Simulation summary

Task: estimate the LAK on r²SCAN geometries result for an In atom (bonded to 5 O; 3.08 Å from the defect) at interstitial H (charge -1; as H on metal; nearest metals Zn at 1.8 Å, In at 1.9 Å, In at 2.8 Å, Ga at 2.8 Å and In at 3.1 Å) in a-InGaZnO$_{4}$ (low density, 5.24 g/cc) (remark: such values missed their lab check, which had only other elements; a learned potential made the glass; usually not the lowest form at this charge).
Answer: ¹¹⁵In quadrupolar coupling constant C_Q -227 MHz

Q: What does LAK on r²SCAN geometries give for an In atom (bonded to 5 O at 2.09 to 2.22 Å) in amorphous In$_{2}$O$_{3}$ (defect-free, melt-quenched sample 2) (remark: such values missed their lab check, which had only other elements; a learned potential made the glass)?
A: The ¹¹⁵In quadrupolar coupling constant C_Q is 220 MHz.